First-principles data

| formula | space group | system | method | remark | result |
|---|---|---|---|---|---|
| triclinic MgPb7Se8 | P-1 | neutral copper at an interstitial site (Cu_i), 32-atom supercell, referenced to the pure elements | r2SCAN | - | defect formation energy 1.6 eV |
| Sc4Rh3Cu | P4/mmm | neutral N interstitial, 32-atom cell, from the pure elements | HSE06 | doubtful: it includes the strain energy of another functional's geometry | defect formation energy -1.8 eV |
| cubic CaTl3 | Pm-3m | (311) surface plane, 4.3 Å thick layer | HSE06 | - | WF 3.6 eV |
| monoclinic Sn3PtS8 | P2/m | two-dimensional crystal, 1 monolayer | r2SCAN+D3(BJ) | - | EA 4.8 eV |
| MgTaPt2 | - | thin film exposing the (110) face, about 12 Å thick, with zinc in place of the outermost magnesium | HSE06 | - | computed band gap 0.0 eV |
| YMoO4 | I41/amd | - | MS0 | - | net magnetization 0.2 μ_B/atom |
| TiMo5Ge2 | P-4m2 | neutral Mo vacancy (next to 2 Ti), 32-atom cell | PBEsol | - | average DOS within approximately ±0.4 eV of the Fermi level 0.545 states/eV per atom |
| monoclinic Ti8Al4C3N | P2/m | neutral aluminum vacancy (VAl) (site 2 of 2), 32-atom supercell, referenced to the pure elements | r2SCAN | - | defect formation energy 3.2 eV |
| orthorhombic SrPbGe | Pnma | - | EV93 | - | average DOS within approximately ±0.4 eV of the Fermi level 0.535 states/eV per atom |
| monoclinic CuIn2Sb2 | P2_1/c | (001) surface plane, 8.4 Å thick layer | r2SCAN | - | WF 4.2 eV |
| cubic PdCuAl2 | Fm-3m | (110) surface plane, 10.6 Å thick layer | HSE06 | - | computed band gap 0.0 eV |
| tetragonal Fe7Si | I4/mmm | - | PBEsol | - | volume 11 Å3/atom |
| trigonal Y3RuAl3Sn2 | P31m | neutral tin vacancy (VSn), 27-atom supercell, referenced to the pure elements | r2SCAN+rVV10+SOC | doubtful: it includes the strain energy of another functional's geometry | defect formation energy 2.7 eV |
| hexagonal LaAuSn | P6_3mc | (11-20) surface plane, 4.8 Å thick layer | PBEsol | doubtful: the gap is so narrow that the bands may be crossed or inverted | computed direct band gap 0.084 eV |
| RuRh4 | R-3m | (10-11) surface, 9.2 Å film | OFR2 | - | average DOS within approximately ±0.2 eV of the Fermi level 1.432 states/eV per atom |
| hexagonal Ca2PdAl3 | P6_3/mmc | calcium-site sodium (NaCa), 1/12 substitution | rev-vdW-DF2 | doubtful: it includes the strain energy of another functional's geometry | substitution energy 1.0 eV |
| Mo2GaC MAX phase | - | (10-10) surface plane, 7.9 Å thick layer | HISS | - | WF 4.2 eV |
| monoclinic Zr7C2N5 | C2/m | - | r2SCAN+rVV10+SOC | - | average DOS within approximately ±0.4 eV of the Fermi level 0.267 states/eV per atom |
| tetragonal CaIn2Ga2 | I4/mmm | (100) surface plane, 9.1 Å thick layer | HSE06 | - | WF 4.0 eV |
| monoclinic Mg3In2SnO8 | Cm | neutral lithium at an interstitial site (Li_i), 28-atom supercell, referenced to the pure elements | HSE06 | doubtful: it includes the strain energy of another functional's geometry | defect formation energy 0.3 eV |
| monoclinic Sc5Te8 | C2/m | - | WC | - | average DOS within approximately ±0.4 eV of the Fermi level 0.298 states/eV per atom |
| MgNbCo2 | - | thin film exposing the (110) face, about 11 Å thick, with indium in place of the outermost magnesium | PBEsol | - | computed band gap 0.0 eV |
| tetragonal MgZr3Co2 | P4/mmm | (110) surface plane, 6.5 Å thick layer | HSE06 | doubtful: it includes the strain energy of another functional's geometry | E_surf 1.6 J/m2 |
| tetragonal Ba2RhPdGa | P4/nmm | (100) surface plane, 8.9 Å thick layer | HSE12 | doubtful: it includes the strain energy of another functional's geometry | E_surf 0.7 J/m2 |
| rhombohedral Ni6CoCu2In6 | R-3 | - | PBEsol | - | average DOS within approximately ±0.4 eV of the Fermi level 0.729 states/eV per atom; spin polarisation of the electronic states near the Fermi level -26.48 %; maximum atom-resolved spin moment 1.809 μB; energy of mixing ΔE_mix (reference states: Ni2CuIn2 and Ni2CoIn2, both in space group P-3m1) -1.660 meV/atom |
| trigonal TiCoSi | P31m | - | HSEsol+SOC | - | average DOS within approximately ±0.4 eV of the Fermi level 0.339 states/eV per atom |
| tetragonal ditantalum silicide | I4/mcm | tantalum-site ruthenium (RuTa), 1/16 substitution | r2SCAN | - | unit cell dimension a 6.140 Å; c-axis lattice parameter 5.038 Å; avg. dopant–NN distance (15 neighbors) 2.997 Å; atomic volume change ΔΩ/Ω0 -1.130 % |
| tetragonal Ca2RhPt3Ga4 | P-4m2 | neutral platinum vacancy (VPt) (4-fold site), supercell size: 30 atoms | PBEsol | - | average DOS within approximately ±0.4 eV of the Fermi level 0.431 states/eV per atom |
| triclinic BaGe7As3P9 | P1 | - | SevenNet-l3i5 (machine-learned potential) | - | vt (polycrystal) 2.052 km/s; Debye temperature (elastic) 238.7 K |
| CaMgGe | Pnma | (100) surface, 18.5 Å film | PBEsol | doubtful | WF 2.2 eV |
| orthorhombic NbMo4 | Fmmm | (010) surface plane, 4.5 Å thick layer | HISS | - | WF 4.6 eV |
| rhombohedral Ti2VMoC4 | R3m | titanium-site niobium (Nb_Ti) (site 1 of 2), 1/8 substitution | SevenNet-0 (machine-learned potential) | doubtful: the cells may differ in a second way, such as a distortion that only some of them made, so their differences needn't come from the stated change | substitution energy 0.5 eV |